First-principles data

theta-Al2O3 (C2/m), N on O's site next to N on O's site, charge +1, spin 1/2, on the O site with 3 Al at a mean 1.79 Å and the O site with 3 Al at a mean 1.79 Å, about C2h symmetry, nucleus: Al with 3 O at 1.73 to 1.76 Å and 1 N at 1.99 Å, 1.99 Å from the atom with the most spin, mean of 4 alike
functional: PBEsol on HSE06 geometries
remark: this charge is never the stable one
quadrupole coupling eQVzz/h of ²⁷Al: 12.4 MHz
net spin on the atom (in its Voronoi cell): 0.030 electrons

aluminum nitride, tantalum dopant on an aluminum site, charge -1, spin 3/2, about Cs symmetry, nucleus: Al with 4 N at 1.82 to 1.90 Å, 3.21 Å from the atom with the most spin, mean of 2 alike
functional: r²SCAN on HSE06 geometries
remark: sensitive to the k-mesh
quadrupole coupling eQVzz/h of ²⁷Al: -3.54 MHz
net spin on the atom (in its Voronoi cell): 0.023 electrons